Formula  Space group  Method  Remark  Result
Al3 Ba3 Ga2  P6₃/mmc, No. 194  r2SCAN  -  average interband ε₂ between 800 and 2500 nm 26
Ba2ZnGeO  P21/m  r²SCAN+rVV10  -  germanium 4p occupation number per atom 4.2; band center ε_4p − E_VBM of occupied Ge states -1.24 eV; oxygen 2p occupation number per atom 5.3; band center ε_2p − E_VBM of occupied O states -3.79 eV
Cd2MnTe3  P3m1  HSE06  -  computed smallest direct gap 2.01 eV; computed electronic band gap E_g with SOC included 1.82 eV
C₁₆H₂₄CoN₆O₁₂  P1̄, No. 2  HSE06  -  computed smallest direct gap 3.89 eV
Co1 Ni2 O24 P6 Ti3  P1, No. 1  r²SCAN+U  -  splitting between the top valence band and the next same-spin band 0.21 eV; energy separation between the spin-up and spin-down valence-band maxima 0.82 eV
Rb3CmP2S8  P21  r²SCAN+rVV10  -  formation energy from the elements -1.25 eV per atom
Al1 Ge1 Y2  Amm2, No. 38  r2SCAN  -  second-order elastic constant C44 50.8 GPa; second-order elastic constant C55 45.8 GPa; second-order elastic constant C66 83.7 GPa
Cs2Rb2ZnBi2  R-3m  r²SCAN+rVV10  -  hole effective mass in the ab plane 1.7 m₀; m_h* (∥ c) 1.3 m₀
LaYO2Te  I4mm  HSE06  -  computed smallest direct gap 3.04 eV; computed electronic band gap E_g with SOC included 2.20 eV; computed minimum vertical band gap in the presence of SOC 2.76 eV
Er1 Mg1 Pd1  P6̄2m, No. 189  r2SCAN  -  Er 5d contribution to N(E_F) in states per eV per Er atom 1.26; Pd 4d contribution to N(E_F) in states per eV per Pd atom 0.14
Ru3 Sc4 Si1  P4/mmm, No. 123  r2SCAN  -  scandium 3d occupation number per atom 1.8; normalized first moment of the occupied Sc 3d projected density of states about E_F -1.92 eV; ruthenium 4d occupation number per atom 7.5; normalized first moment of the occupied Ru 4d projected density of states about E_F -1.79 eV; silicon 3p occupation number per atom 3.1; normalized first moment of the occupied Si 3p projected density of states about E_F -2.89 eV
C3 Sr2  Fdd2, No. 43  r2SCAN  -  cell volume per atom 18.9 Å3/atom
Ag3 Br2 F6 Sn1  C2/m, No. 12  HSE06  -  computed band-gap energy 0.00 eV
Ac1 Co1 N3  C2/m, No. 12  r2SCAN  -  energy separation ΔE to the next valence band 0.50 eV
Li2 N4 W1 Zr1  Pmn2₁, No. 31  r2SCAN  -  ⟨V_Bader⟩(Li) 3.1 Å3; ⟨V_Bader⟩(Zr) 11.9 Å3; ⟨V_Bader⟩(W) 11.4 Å3; ⟨V_Bader⟩(N) 16.8 Å3
N4 Si1 Ta3  Pm3̄m, No. 221  r2SCAN  -  formation energy from the elements -0.53 eV per atom
B1 Mg1 Ni4  P6/mmm, No. 191  r2SCAN  -  imaginary part of the dielectric constant due to interband transitions at 0.5 eV 89; imaginary part of the dielectric constant due to interband transitions at 0.75 eV 49; imaginary part of the dielectric constant due to interband transitions at 1 eV 46; imaginary part of the dielectric constant due to interband transitions at 1.25 eV 30; imaginary part of the dielectric constant due to interband transitions at 1.5 eV 22; imaginary part of the dielectric constant due to interband transitions at 2 eV 18
Sc2FeRh5B2  P4/mbm  r2SCAN  -  imaginary part of the dielectric constant due to interband transitions at 3 eV 19; imaginary part of the dielectric constant due to interband transitions at 5 eV 11
Ag1 P3 Se6  C2, No. 5  r²SCAN+rVV10  -  valence-band density-of-states effective mass 0.77 m₀; effective density of states for holes at T = 300 K 1.7e+19 cm⁻³; energy separation ΔE to the next valence band 0.46 eV
C10H4I2O3  P-1  r²SCAN+rVV10  -  hole mass m_h at 19 degrees from [11̄1̄] 1.7 m₀; valence-band hole effective mass at an angle of 18° to a 2.9 m₀; effective hole mass along a direction tilted 19° from the normal to the a–b plane 6.4 m₀
La2Te4SO14  P-1  r²SCAN + spin-orbit coupling  -  bandgap (r2SCAN, SOC included) 3.83 eV
C1 Ge6 Nb10  P3̄1m, No. 162  r2SCAN  -  intraband plasma frequency 3.32 eV; square root of the mean-square Fermi velocity 3.57 ×10⁵ m/s; ρλ 16.8 ×10⁻¹⁶ Ω m²; lowest plasma frequency ω_p 3.26 eV; maximum plasma energy ħω_p 3.46 eV; resistivity scaling figure of merit ρλ for the best axis 16.0 ×10⁻¹⁶ Ω m²
C12H16Cl2CuN4O4  P21/c  r²SCAN+rVV10  -  net magnetization 0.03 Bohr magnetons per atom
O6 Pb1 Te2 Tl2  R3̄m, No. 166  r²SCAN+rVV10  -  formation energy relative to the convex hull 84 meV per atom; atomization energy per atom 3.77 eV per atom; theoretical density 7.41 g/cm^3; heat of formation with spin-orbit effects included -0.975 eV per atom
Ag3 Hf2 Pt1  P4mm, No. 99  r2SCAN  -  shortest Hf–Pt distance 2.79 Å; shortest Hf–Ag distance 2.80 Å; distance between nearest silver atoms 2.84 Å
As1 Nb3 Te3  P6₃/m, No. 176  r2SCAN  -  bulk modulus K 72 GPa
Ba1 Pt1 Sr2  Cc, No. 9  r2SCAN  -  DOS at E_F 0.71 per eV per atom
Cl3 N1 Pr2  Ibam, No. 72  r2SCAN  elastically unstable  theoretical density 4.59 g/cm^3
Br1 Ca1 H1 S1  P6₃mc, No. 186  r²SCAN+rVV10  -  magnitude of C_Q(H) 0.156 MHz; frequency of the uppermost H NQR line 0.117 MHz; V_zz at the S nucleus 16.4 ×10²¹ V/m²; η of the EFG at S 0.00; magnitude of C_Q(S) 27.6 MHz; frequency of the uppermost S NQR line 13.8 MHz
K1 Li1 O6 P2  C2/c, No. 15  r2SCAN  -  energy separation ΔE to the next valence band 0.00 eV
Hf1 Pd2 Zn1  Pmmn, No. 59  r2SCAN  -  ⟨V_Bader⟩(Hf) 12.9 Å3; ⟨V_Bader⟩(Pd) 18.5 Å3; ⟨V_Bader⟩(Zn) 13.2 Å3
C₁₂H₂₆N₆O₈  P1̄, No. 2  r²SCAN+rVV10  -  ⟨V_Bader⟩(C) 6.2 Å3; ⟨V_Bader⟩(H) 4.0 Å3; ⟨V_Bader⟩(O) 16.1 Å3; ⟨V_Bader⟩(N) 16.5 Å3